Computed values

r²SCAN predicts that CsRb4I5 in R-3m has an a of 5.282 Å and a lattice constant c of 64.86 Å. r²SCAN gives a substitutional rhodium impurity at the platinum site in tetragonal AlCuPt2 in P4/mmm (site fraction 1/16) an a of 3.968 Å, a lattice constant c of 3.482 Å, a doped-site bond distance d_avg, averaged over the 12 nearest neighbours of 2.680 Å and a per-atom volume change ΔV/V_0 of -0.342 %. r²SCAN gives a substitutional zinc impurity at the indium site in orthorhombic BaCu3InS4 in Ama2 (site fraction 1/4) an a of 10.45 Å, a unit-cell edge length b of 10.77 Å, a lattice constant c of 6.648 Å, a doped-site bond distance d_avg, averaged over the 4 nearest neighbours of 2.371 Å and a per-atom volume change ΔV/V_0 of -1.448 %. r²SCAN gives trigonal Ba3PoSe2 in P-3m1 an a of 4.818 Å and a lattice constant c of 11.87 Å. GGA-PBEsol gives a (110)-oriented film of NRhZr3 (~9 Å thick, indexed on the ordered crystal's axes) an a of 5.943 Å, a unit-cell edge length b of 8.828 Å, a mean nearest-neighbour (NN) spacing of 2.275 Å and a thickness d from the bottommost to the topmost atom of 8.263 Å. r²SCAN predicts that a substitutional rhodium impurity at the cobalt site (site 2 of 3) in tetragonal Co3FeSi4Y2 in P-4m2 (site fraction 1/12) has an a of 3.893 Å, a lattice constant c of 9.650 Å, a doped-site bond distance d_avg, averaged over the 4 nearest neighbours of 2.334 Å and a per-atom volume change ΔV/V_0 of 0.835 %. r²SCAN predicts that cubic GaO6Sr2Ti in Fm-3m has an a of 7.811 Å. GGA-PBEsol gives a substitutional vanadium impurity at the zirconium site in tetragonal Ga5IrZr in P4/mmm (site fraction 1/4) an a of 4.211 Å, a lattice constant c of 6.552 Å, a doped-site bond distance d_avg, averaged over the 14 nearest neighbours of 2.904 Å and a per-atom volume change ΔV/V_0 of -1.358 %.